Calculated properties

At the PBEsol level, SnSi$_7$C$_2$Ge$_6$ [R3m] (-1.6% isotropic strain within the (0001) plane) shows an energy relative to the unstrained structure of 6.286 meV atom⁻¹ and an average in-plane stress (tensile positive) of -3.360 GPa.
At the PBEsol level, PbPd$_2$Sc$_2$ [P4/mbm] (+3% isotropic strain within the (110) plane) (remark: doubtful) shows an energy relative to the unstrained structure of 15.13 meV atom⁻¹.
At the non-SCC DFTB (tight binding) level, β-tridymite silicon dioxide (+1.5% [11$\bar{2}$0]/[0001] shear strain) shows an energy relative to the unstrained structure of 0.541 meV atom⁻¹ and a shearing stress (τ) of 0.713 GPa.
At the r2SCAN level, PbBa$_4$SeI$_2$ [P2/m] (-4.5% biaxial strain in (001), no Poisson relaxation) shows an energy relative to the unstrained structure of 32.77 meV atom⁻¹ and an average in-plane stress (tensile positive) of -2.631 GPa.
At the HSE06 level, NbW$_5$Ta$_6$ [Immm] (-1.5% isotropic strain within the (001) plane) (remark: doubtful) shows an energy relative to the unstrained structure of 7.886 meV atom⁻¹.
According to MACE-MPA-0 (machine-learned potential), MgCu4Sn [F-43m] (-2.25% uniaxial strain along [001], other dimensions held) has an energy relative to the unstrained structure of 3.416 meV atom⁻¹ and an axial stress under uniaxial loading (tensile positive) of -3.384 GPa.
At the r2SCAN level, SnGa$_5$Ba$_5$ [P$\bar{6}$m2] (+3.6% isotropic strain within the (0001) plane) (remark: doubtful) shows an energy relative to the unstrained structure of 7.257 meV atom⁻¹.
At the CHGNet 0.3.0 (machine-learned potential) level, C11b niobium disilicide (+2.25% [100]/[001] shear strain) shows an energy relative to the unstrained structure of -3.019 meV atom⁻¹ and a shearing stress (τ) of -0.842 GPa.
According to bond-order (force field), ordered Cd$_{0.6}$Zn$_{0.4}$Te [Cm] (+1.6% isotropic strain within the (100) plane) has an energy relative to the unstrained structure of 3.690 meV atom⁻¹ and an average in-plane stress (tensile positive) of 1.170 GPa.
According to PBEsol, rubidium calcium hydride [Pm$\bar{3}$m] (+2.4% biaxial strain in (001), no Poisson relaxation) has an energy relative to the unstrained structure of 3.651 meV atom⁻¹ and an average in-plane stress (tensile positive) of 1.427 GPa.
At the PET-MAD-S 1.6 (machine-learned potential) level, A15 Nb3Ge [Pm-3n] (-1.5% biaxial strain in the (111) plane) shows an energy relative to the unstrained structure of 5.538 meV atom⁻¹ and an average in-plane stress (tensile positive) of -3.475 GPa.
According to PBEsol, Sr2ScTaO6 [P4/mmm] (+1.5% uniaxial strain along [001], other dimensions held) has an energy relative to the unstrained structure of 2.436 meV atom⁻¹ and an axial stress under uniaxial loading (tensile positive) of 4.302 GPa.